First-principles data

formula; space group; theory; ΔH_f [eV/atom]
BCPr; I4mm; PBEsol; 0.17
MgO6Sn2Zn; R3; PBE; -1.79